Simulation summary

m-HfO2 (-111) slab in vacuum (P21/c, 6 cation layers), bare, doped with 1 La for Hf and 1 F for O per 44 Å² cell, dopants in the outermost cation layer | one-shot HSE06 on r2SCAN+rVV10 orbitals and geometries (remark: the same calculation in r2SCAN+rVV10 missed its lab check) | segregation energy from the film's middle (negative if favorable): -2.792 eV per La
isolated slab with 6 metal-atom layers built from bulk ferroelectric Pca21 Hf0.5Zr0.5O2 in the (100) orientation, polar axis c, Hf and Zr in alternate planes, 1×2 cell, bare, doped with 2 La for Hf and 1 O vacancy per 51 Å² cell, dopants in the outermost cation layer at the face with the lower vacuum level before doping | r2SCAN+rVV10 (remark: this method missed its lab check; the doped film is only metastable; the doped film is only metastable with the dopants in the middle) | segregation energy from the film's middle (negative if favorable): -1.372 eV per La